DFT results

Mn2Pd9Bi [P4/mmm]
functional: DFT-r2SCAN
first-neighbor distance r(Mn–Pd): 2.73 Å
smallest palladium–palladium separation d_min: 2.75 Å
first-neighbor distance r(Pd–Bi): 2.81 Å